RbZn4(BO3)3 (P2/c) / r²SCAN / Pugh's ductility index (B/G) 2.58 / longitudinal sound velocity vL 4.87 km/s / S-wave velocity VS 2.46 km/s / average elastic wave velocity vm 2.76 km/s / Debye temperature (ΘD) 351 K / minimum lattice thermal conductivity κ_min 1.0 W/m-K
CaPd3Sn intermetallic (No. 63) / r²SCAN / (ρλ)_max (worst transport axis) 24.3 ×10⁻¹⁶ Ω m²
o-erbium manganite / r²SCAN+U / Curie temperature excluding 4f moments 89 K / TMF (4f moments excluded) 141 K / Curie–Weiss temperature excluding 4f moments 141 K / magnon bandwidth 38 meV / spin stiffness D 32 meV Å² / exchange stiffness 0.91 pJ/m
Rb4ZnH6 (rubidium zinc hydride) (No. 8) / r²SCAN / electron effective mass for density of states calculations 3.7 m₀ / conduction band effective density of states Nc at 300 K 1.8e+20 cm⁻³ / spacing of the two lowest CBs 0.40 eV / valence-band hole effective mass 4.2 m₀ / valence-band density-of-states effective mass 5.9 m₀ / effective density of states in the valence band at 300 K 3.6e+20 cm⁻³
La5Ag2Si2 (lanthanum silver silicide) (No. 64) / r²SCAN / density of states at the Fermi level 1.00 per eV per atom
Mg6CuSi (magnesium copper silicide) (No. 38) / r²SCAN / Vzz(Cu) 1.06 ×10²¹ V/m² / η of the EFG at Cu 0.10 / Cu quadrupolar coupling constant CQ (absolute value) 5.63 MHz / highest Cu NQR frequency 2.82 MHz / Vzz(Si) -2.80 ×10²¹ V/m² / η of the EFG at Si 0.78
NiAuAs2 (nickel gold arsenide) (No. 164) / r²SCAN / DOS at EF with SOC 0.39 per eV per atom
BaLaPt8B2 (barium lanthanum platinum boride) (No. 191) / r²SCAN / average Ba Bader charge 1.28 e / average La Bader charge 1.78 e / average Pt Bader charge -0.45 e / average B Bader charge 0.29 e